DFT results

HfZr3Sn2N2 (P3m1), neutral Zr-on-Hf antisite, 32-atom cell | r²SCAN (remark: doubtful) | electronic density of states near the Fermi level (within about 0.4 eV): 0.458 states/eV per atom